DFT results

According to hybrid DFT (HSE06), an Ag atom occupying a Si lattice site (Ag_Si) in 4H-CSi (4H polytype, charge +1, spin 1, on the hexagonal site of Si, about C1 symmetry, nucleus: Si with 4 C at 1.86 to 1.89 Å, 1.86 Å from the atom with the most spin) (remark: the isotropic part lacks core polarization) has a principal ²⁹Si hyperfine value (smallest in size) of 11.3 MHz, a principal ²⁹Si hyperfine value (middle in size) of 11.5 MHz and a principal ²⁹Si hyperfine value (largest in size) of 11.8 MHz.